{"formula": "InGaZnO₄ in a low-density amorphous state at 5.24 g/cm³", "case": "In atom (bonded to 4 O; 3.14 Å from the defect) at an O vacancy with one H 2.1 Å away (charge -1; as H on metal; the missing O was bonded to 2 Ga and 1 Zn; the metals nearest to the vacant site are Ga at 1.4 Å, Ga at 1.4 Å, Zn at 1.9 Å, Ga at 3.8 Å and In at 3.8 Å)", "xc": "r²SCAN", "remark": "not checked against measurements; a learned potential made the glass; metals trap two of the electrons, and in HSE06 such forms are almost never as stable as charge +1; without the cell's charged background, about 0.2 eV higher per unit of positive charge; with the core hole its sign may differ", "initial-state In 1s binding-energy shift (relative to its element's mean in the defect-free film) [eV]": -0.08, "initial-state In 1s binding-energy shift (relative to the same atom without the defect) [eV]": -0.06}
{"formula": "a-InGaZnO (In:Ga:Zn = 4:1:1)", "case": "In atom (neighbours O at 2.08, 2.12, 2.15, 2.17, 2.35 and 2.39 Å; nearest metal In at 3.07 Å), defect-free, quenched sample 5", "xc": "r²SCAN", "remark": "not checked against measurements; a learned potential made the glass", "initial-state In 1s binding-energy shift (relative to its element's mean in the defect-free film) [eV]": -0.14}